DFT (r2SCAN) gives tetragonal CsO2 (space group I4/mmm) a softest optical mode frequency at q = 0 (negative if unstable) of 134.0 cm-1. DFT-PBE gives a freestanding sheet of GeBr₂ a softest optical mode frequency at q = 0 (negative if unstable) of 65.66 cm-1. MACE-MPA-0 (machine-learned potential) predicts that α-Mg (+0.75% uniaxial strain along [11-20]) has a softest optical mode frequency at q = 0 (negative if unstable) of 119.0 cm-1. PBEsol+D3(BJ) gives LiNaSiH₆ (space group #216) (+1% uniaxial strain along [111], other dimensions held) a softest optical mode frequency at q = 0 (negative if unstable) of -194.1 cm-1. PBE+D3(BJ) predicts that 2H-WSe₂ (+1.6% uniaxial strain along [1-100]) has a softest optical mode frequency at q = 0 (negative if unstable) of 26.04 cm-1. DFT-PBEsol gives YGaO3 (space group P63/mmc) a softest optical mode frequency at q = 0 (negative if unstable) of 97.60 cm-1, a mean high-frequency relative permittivity of 4.247, a long-wavelength index of refraction (isotropic average) of 2.061 and a birefringence Δn (n_e − n_o) of -0.011. MACE-MPA-0 (machine-learned potential) gives NiTiSi₄ (space group #38) a softest optical mode frequency at q = 0 (negative if unstable) of 47.82 cm-1. PBE+D3(BJ) predicts that Hf4S7Se (space group P3m1) (-2.25% biaxial strain in the (0001) plane) has a softest optical mode frequency at q = 0 (negative if unstable) of 60.56 cm-1. PBE+D3(BJ) predicts that ordered Hf₀.₅Ti₀.₅S₂ (space group #10) (+1.5% shear strain between [010] and [001]) has a softest optical mode frequency at q = 0 (negative if unstable) of -78.06 cm-1. EAM (force field) gives CuTa (space group #187) a softest optical mode frequency at q = 0 (negative if unstable) of 74.54 cm-1. DFT-PBEsol predicts that ordered Cd₀.₂Hg₀.₄Zn₀.₄Te (space group #44) (+2.25% uniaxial strain along [100], other dimensions held) has a softest optical mode frequency at q = 0 (negative if unstable) of 20.10 cm-1. DFT (LDA) gives Si-III (+2% biaxial strain in the (001) plane) a softest optical mode frequency at q = 0 (negative if unstable) of 152.5 cm-1. PET-OMat-S (machine-learned potential) predicts that WTaAs₂ (space group #25) (-3.6% biaxial strain in the (100) plane) has a softest optical mode frequency at q = 0 (negative if unstable) of 73.64 cm-1. PET-MAD-S 1.6 (machine-learned potential) gives Cs₂Rb₂PBr (space group #166) a softest optical mode frequency at q = 0 (negative if unstable) of 30.56 cm-1. DFT (LDA) gives HfSnO₄ (space group #65) a softest optical mode frequency at q = 0 (negative if unstable) of 118.0 cm-1. DFT (r2SCAN) gives HfN (space group #194) a softest optical mode frequency at q = 0 (negative if unstable) of 128.8 cm-1. DFT-PBEsol predicts that ordered Ge₀.₈₇₅Si₀.₁₂₅ (space group #156) (-2.25% uniaxial strain along [11-20]) has a softest optical mode frequency at q = 0 (negative if unstable) of 47.18 cm-1. SevenNet-0 (machine-learned potential) gives wurtzite GaSb (space group #186) (-1.5% uniaxial strain along [11-20]) a softest optical mode frequency at q = 0 (negative if unstable) of 46.15 cm-1. WC predicts that PtOS (space group #129) (on the lattice of ZrOS) has a softest optical mode frequency at q = 0 (negative if unstable) of -372.9 cm-1. r²SCAN+rVV10 predicts that ordered CdS₀.₅Se₀.₅ (space group #31) (on the lattice of Sn2SSe) has a softest optical mode frequency at q = 0 (negative if unstable) of 26.10 cm-1. MACE-MPA-0 (machine-learned potential) gives AlCuNiCo (space group #216) (remark: not the ground state) a softest optical mode frequency at q = 0 (negative if unstable) of 164.3 cm-1. DFT (LDA) predicts that ReSSe (space group #160) has a softest optical mode frequency at q = 0 (negative if unstable) of 151.6 cm-1. PET-OMAD-S (machine-learned potential) gives Li₃SbS₃ (space group #161) a softest optical mode frequency at q = 0 (negative if unstable) of -41.41 cm-1. DFT-PBE predicts that tetragonal TiPbO₃ (space group #99) (at 8 GPa) has a softest optical mode frequency at q = 0 (negative if unstable) of 64.46 cm-1, a mean high-frequency relative permittivity of 7.629 and a long-wavelength index of refraction (isotropic average) of 2.762. Measurements on TiPbO3 (P4mm) at ambient pressure find an electronic permittivity of 7 (300 K). Measurements on TiPbO3 (tetragonal, P4mm) at ambient pressure find a refractive index of 2.75 (at 589 nm). PET-MAD-S 1.6+D3(BJ) (machine-learned potential) predicts that Mg₃SSe₂ (space group #156) has a softest optical mode frequency at q = 0 (negative if unstable) of 48.56 cm-1. GFN1-xTB (tight binding) predicts that Si₂CGe (space group #156) has a softest optical mode frequency at q = 0 (negative if unstable) of 104.2 cm-1. PET-OMat-S (machine-learned potential) gives VTi₄C₅ (space group #166) a softest optical mode frequency at q = 0 (negative if unstable) of 135.7 cm-1. SevenNet-l3i5 (machine-learned potential) predicts that BaPbSn2Se6 (space group P4/mmm) has a softest optical mode frequency at q = 0 (negative if unstable) of -56.56 cm-1. DFT-PBEsol predicts that Cu3In (space group Pm-3m) (on the lattice of Ag3In) has a softest optical mode frequency at q = 0 (negative if unstable) of -46.67 cm-1. SevenNet-l3i5 (machine-learned potential) predicts that Ni₃Pt₃CoMn (space group #115) has a softest optical mode frequency at q = 0 (negative if unstable) of 84.77 cm-1. SevenNet-l3i5 (machine-learned potential) predicts that ordered HgS₀.₈₇₅Se₀.₁₂₅ (space group #156) has a softest optical mode frequency at q = 0 (negative if unstable) of 13.39 cm-1. MACE-MPA-0+D3(BJ) (machine-learned potential) predicts that ordered K₀.₅Li₀.₅O (space group #194) has a softest optical mode frequency at q = 0 (negative if unstable) of -29.07 cm-1.